Simulation summary

- protonolysis reaction InHF2(g) + H2(g) → InH2F(g) + HF(g): r²SCAN-D4//ωB97X-D3(BJ) (remark: the same calculation in ωB97M-V missed its lab check on activation energies) H(TS) − H(separated reactants) at 298 K on the singlet (S = 0) surface 66.8 kJ/mol
- short-circuited Mo(110)/ZrO2(001)/Mo(110) capacitor with a polar Pca2_1 film, 8 cation planes thick, bcc Mo strained to fit the film, abrupt single-domain model, polarization counted from cubic fluorite, with 1/2 F added for each outermost cation at its top interface, polarized toward the top interface: PBEsol on r²SCAN+rVV10 geometries (remark: not checked against measurements; includes any change in the interface's reconstruction) energy change from the stoichiometric interface (relative to F2 at 0 K, uncorrected) -3.94 eV per F added